Calculations on the (11-20) LaIrAl2 surface [No. 160] (8.7 Å slab) with vdW-DF yield a work function of 3.35 eV.

With DFT (LDA), we obtain for the (11-20) La2RuSi surface [No. 160] (10.4 Å slab) a work function of 3.33 eV.

With DFT (r2SCAN), we obtain for the (100) CoCuAl surface [No. 11] (15.4 Å slab) (remark: doubtful: the cells may be in different spin or electronic states, so their differences needn't come from the stated change) a work function of 4.45 eV.

Calculations on the (110) surface of Ba2MgAu [P4/mmm] (11.4 Å film) with hybrid DFT (HSE06) yield a work function of 2.38 eV.

With hybrid DFT (HSE06), we obtain for the (11-20) Zr3O surface [No. 182] (14.0 Å slab) a work function of 3.27 eV.

With N12, we obtain for the (0001) surface of Ca3WN3 [P63/m] (10.0 Å film) a work function of 2.55 eV.

Calculations on the (010) Sr2Ir2Si surface [No. 15] (9.2 Å slab) with vdW-DF-cx yield a work function of 1.84 eV.

With v2-sregTM, we obtain for the (11-20) MgSc2O surface [No. 160] (4.8 Å slab) a work function of 3.34 eV.

With GAM, we obtain for the (101) Fe3Co2 surface [No. 123] (11.0 Å slab) a work function of 3.86 eV.

Calculations on the (100) Y3IrO surface [No. 63] (3.7 Å slab) with DFT (PBEsol) yield a work function of 2.90 eV.

Calculations on the (101) surface of Mg5Pd4In4 [I4/m] (9.9 Å film) with vdW-DF2 yield a work function of 3.56 eV.

Calculations on a two-dimensional structure of Ta2Mo3S5Se5 [No. 8] (2-layer-thick film) with SG4 (remark: doubtful) yield a work function of 5.44 eV.

With hybrid DFT (HSE06), we obtain for the (100) ZrNiGe surface [No. 129] (13.3 Å slab) a work function of 3.96 eV.

With HISS, we obtain for the (110) ScSbSe surface [No. 129] (10.7 Å slab) (remark: doubtful) a work function of 3.53 eV.

With hybrid DFT (HSE06), we obtain for the (010) ScHf3Pt2 surface [No. 26] (8.1 Å slab) a work function of 3.55 eV.

With DFT (PBEsol), we obtain for the (100) NaSr3Sb2H surface [No. 71] (7.1 Å slab) a work function of 3.31 eV.

With DFT (PBEsol), we obtain for a (010) thin film of Ta3Al (slab thickness of about 10 Å, indexed in the ordered cell, Al atoms nearest the surface replaced with Si) a work function of 4.44 eV.

With GAM, we obtain for the (10-10) CrRh2 surface [No. 194] (6.9 Å slab) (remark: doubtful) a work function of 4.35 eV.

Calculations on a (100) thin film of CaMgPt2Al (thickness of about 10 Å, with substitution of the outermost Al by In) with DFT (r2SCAN) yield a work function of 3.80 eV.

With hybrid DFT (HSE06), we obtain for the (0001) Mg3Hf3Zr surface [No. 176] (4.9 Å slab) a work function of 3.82 eV.

With HSE12, we obtain for the (111) Sc6Sn2N surface [No. 225] (20.5 Å slab) a work function of 3.87 eV.

With vdW-DF3-opt2, we obtain for a (10-10) film of Hf6ZnSn2 (about 13 Å thick (on the ordered crystal's own axes)) a work function of 4.31 eV.

Calculations on the (110) surface of Fe4ZnGa [C2/m] (10.5 Å film) with hybrid DFT (HSE06) yield a work function of 3.67 eV.

Calculations on the (11-20) PdNiAuIn2 surface [No. 156] (4.4 Å slab) with HISS yield a work function of 4.37 eV.

With N12, we obtain for a (110) thin film of BaSr2Zn (around 8 Å in thickness, indices relative to the ordered structure's axes) a work function of 2.28 eV.

Calculations on the (0001) MoPt3Ni3 surface [No. 176] (10.7 Å slab) with hybrid DFT (HSE06) yield a work function of 5.23 eV.

Calculations on the (001) La2Ni3Si2 surface [No. 12] (17.8 Å slab) with WC yield a work function of 3.01 eV.

Calculations on the (001) surface of TiVSi4 [C2/m] (7.1 Å film) with DFT (LDA) yield a work function of 4.63 eV.

With DFT (LDA), we obtain for the (100) Hf2WIrO8 surface [No. 35] (10.2 Å slab) a work function of 5.51 eV.

Calculations on a (100) film of La2SnSe5 (about 12 Å thick (on the ordered crystal's own axes), with Te for the outermost Se) with TM (remark: doubtful) yield a work function of 5.19 eV.

With r2SCAN+D3(BJ), we obtain for the (11-20) surface of AgIn3 [P-6m2] (9.7 Å film) (remark: doubtful: the cells may differ in a second way, such as a distortion that only some of them made, so their differences needn't come from the stated change) a work function of 4.00 eV.

Calculations on the (10-10) surface of Ca3RhGa3Ge2 [P-62m] (17.8 Å film) with BEEF-vdW yield a work function of 3.20 eV.